DFT results

Crystal	System	Method	Remark	Excess energy over the bulk monoclinic (P21/c) polymorph and free H2O molecules at 0 K [meV per cation]
a free-standing (100) film of 8 cation layers cut from tetragonal (P42/nmc) HfO2	indexed on a 3.6 × 3.6 × 5.2 Å cell, with 4 H2O taken up on each face per 37 Å² cell	PBEsol on r2SCAN+rVV10 geometries	not checked against measurements; it may have no barrier to the lower form; only metastable	-37.3
free-standing (111) slab of monoclinic (P21/c) ZrO2 with 5 cation layers	H2O adsorbed on both faces, 3 per 49 Å² on each	LDA on r2SCAN+rVV10 geometries	not checked against measurements	-60.3